compound & space group & method & lowest zone-centre optic mode frequency (negative when imaginary) [cm⁻¹] \\
\hline
RuOsTe$_{4}$ & P2/m, no. 10 & PET-OMAD-S (machine-learned potential) & 89.10 \\
La$_{2}$PdO$_{2}$ & I4/mmm, no. 139 & GGA-PBEsol & 47.16 \\
BaPb$_{4}$Se$_{5}$ & Immm, no. 71 & GGA-PBEsol & 29.55 \\
ordered InP$_{0.6}$As$_{0.4}$ & R$\bar{3}$m, no. 166 & GGA-PBEsol & 51.20 \\